First-principles data

- Lu2O2S (P-3m1), temperature: 300, carriers: holes, doping: 19: AMSET in r2SCAN with spin-orbit coupling S (AMSET, p = 10¹⁹ cm⁻³, T = 300 K) 326 μV K⁻¹
- Sc2O2S (P-3m1, No. 164), temperature: 300, carriers: holes, doping: 19: AMSET in r2SCAN with spin-orbit coupling S (AMSET, p = 10¹⁹ cm⁻³, T = 300 K) 332 μV K⁻¹
- IrLiS2 (P-3m1, No. 164), temperature: 300, bands: hse06, carriers: holes, doping: 19: AMSET without the carriers' screening of phonons (r2SCAN's bands fitted to HSE06's, with spin-orbit coupling) S (AMSET, p = 10¹⁹ cm⁻³, T = 300 K) 439 μV K⁻¹, AMSET power factor S²σ at optimal hole doping at 300 K 23.8 μW/(cm K²), maximum p-type thermoelectric figure of merit at 300 K (assumed κ_L) 0.53
- NaAsTe2 (R-3m), temperature: 300, carriers: holes, doping: 19: AMSET in r2SCAN with spin-orbit coupling S (AMSET, p = 10¹⁹ cm⁻³, T = 300 K) 429 μV K⁻¹